Cu(110) + 1.4 F/nm² (adsorbed on the bare surface), lateral cell area of 0.72 nm² by r²SCAN+rVV10 (remark: from a provisional projection) → ICOHP(F-Cu), mean for added F bonded to 2 Cu -1.60 eV, ICOBI_avg (F–Cu) for added F with 2 F–Cu bonds 0.17